DFT results

PBEsol run on MnNbBaAs₂ (100) surface in I4̄m2, No. 119, 6.0 Å film finished: near-Fermi-level density of states (DOS, window half-width ≈ 0.2 eV) = 0.584 states/eV per atom, maximum atom-resolved spin moment = 3.222 μ_B
r2SCAN run on ZrHfS₂Te₂ in Pm, No. 6 (remark: doubtful: the k-mesh, or the interpolation on it, may be too coarse) finished: near-Fermi-level density of states (DOS, window half-width ≈ 0.2 eV) = 0.155 states/eV per atom
PBE run on Pb₂TiBeCa (100) surface in P4/nmm, No. 129, 4.5 Å film finished: near-Fermi-level density of states (DOS, window half-width ≈ 0.2 eV) = 0.630 states/eV per atom, spin polarization near the Fermi level = 43.12 %, maximum atom-resolved spin moment = 1.024 μ_B
PBE run on SnAg₃, (100)-oriented film, about 7 Å thick, with Cu for the outermost Ag finished: near-Fermi-level density of states (DOS, window half-width ≈ 0.2 eV) = 0.404 states/eV per atom
PBEsol run on ordered W₀.₅Mo₀.₅C (101̄0) surface in P3̄m1, No. 164, 10.1 Å film finished: near-Fermi-level density of states (DOS, window half-width ≈ 0.2 eV) = 0.392 states/eV per atom
r2SCAN run on RuHfSr₂O₆ (100) surface in I4/m, No. 87, 11.2 Å film finished: near-Fermi-level density of states (DOS, window half-width ≈ 0.2 eV) = 0.154 states/eV per atom, spin polarization near the Fermi level = -100 %, maximum atom-resolved spin moment = 1.074 μ_B
AM05 run on PbSi₂Ge₃ (010) surface in Imm2, No. 44, 12.2 Å film finished: near-Fermi-level density of states (DOS, window half-width ≈ 0.2 eV) = 0.250 states/eV per atom
PBE run on sudburyite (palladium antimonide) in P6₃/mmc, No. 194, (101̄0) surface plane, 10.6 Å film finished: near-Fermi-level density of states (DOS, window half-width ≈ 0.2 eV) = 0.681 states/eV per atom